Calculated properties

crystal & symmetry & system & theory & remark & result & measured \\
\hline
orthorhombic Cs₂AuBi & Cmcm & - & SevenNet-0 (machine-learned potential) & - & shear modulus (Hill average) 3.46 GPa; Young's modulus (Hill average) 9.53 GPa; Poisson's ratio (Hill average) 0.379; longitudinal speed of sound in a polycrystal 1.695 km/s; transverse speed of sound in a polycrystal 0.748 km/s; elastic Debye temperature 70.59 K & - \\
rhombohedral CaNiSi₂ & R3̄m & - & HISS & - & volume 17.4 Å³ per atom & - \\
tetragonal CsAgCdSe₂ & I4̄m2 & - & GW (G0W0 from r2SCAN) & - & onset of strong absorption (10 per μm) 3.079 eV; reflectance at 589 nm 20.14 %; refractive index at 589 nm 2.616; extinction coefficient at 589 nm 0.165; refractive index at 193 nm 2.480; extinction coefficient at 193 nm 1.291 & - \\
Y4O3 & I4/mmm & - & MACE-MPA-0 (machine-learned potential) & - & lowest optical phonon at the zone centre (negative if imaginary) 118.3 cm⁻¹ & - \\
tetragonal BaVO₂H & P4/mmm & - & WC & doubtful: it includes the strain energy of another functional's geometry & formation energy -2.00 eV per atom & - \\
rhombohedral ZrTiSe₂H₂Br₂ & R3m & -2.25% biaxial strain in the (0001) plane & PBEsol+DMFT & - & largest lasting moment of a d shell in the paramagnet 0.028 μB; largest instantaneous moment of a d shell 1.515 μB & - \\
monoclinic Mo₃S₄Se₂ & Cm & at 2 GPa & r2SCAN+D3(BJ) & - & hole mass (harmonic mean over directions) 0.691 m_e & - \\
gamma′-trinickel aluminide & Pm3̄m & +1% biaxial strain in the (001) plane & r²SCAN & - & net magnetic moment 0.22 μB per atom & unstrained Ni3Al (Pm-3m): saturation moment per atom 0.0563 μB (magnetization measurement) \\